DFT results

crystal; space group; system; method; result
TiOsFeAl; F-43m; +2.4% biaxial strain parallel to (001); OFR2; "density of states within about 0.2 eV of the Fermi energy 0.783 states/eV per atom; avg. Fermi velocity vF 2.494 10⁵ m/s; spin polarization P close to the Fermi level -70.89 %; highest spin moment of any atom 1.025 Bohr magnetons; strain energy per atom 14.53 meV atom⁻¹; average in-plane stress (σxx + σyy)/2 (tensile > 0) 7.792 GPa"
Ca2Co3Au; R-3m; -; vdW-DF-C09; "density of states within about 0.2 eV of the Fermi energy 0.850 states/eV per atom; spin polarization P close to the Fermi level -52.69 %; highest spin moment of any atom 1.282 Bohr magnetons"
YTiBr6; Fm-3m; -; revTPSS; "density of states within about 0.2 eV of the Fermi energy 0.729 states/eV per atom; spin polarization P close to the Fermi level 100 %; highest spin moment of any atom 0.878 Bohr magnetons"
NbTiMoS6; P3m1; -; MS0; density of states within about 0.2 eV of the Fermi energy 0.383 states/eV per atom